DFT results

According to DFT (r2SCAN), NaBaBO3 (C2/m) (at 300 K) has a frequency ω at which the normalized cumulative κ_L of 100 nm grains reaches 50% of 64 1/cm and a frequency ω at which the normalized cumulative κ_L of 100 nm grains reaches 90% of 241 1/cm.

According to DFT (r2SCAN), CHo₂N₂O₂ (P3̄m1) (at 300 K) has a frequency ω at which the normalized cumulative κ_L of 100 nm grains reaches 50% of 90 1/cm and a frequency ω at which the normalized cumulative κ_L of 100 nm grains reaches 90% of 183 1/cm.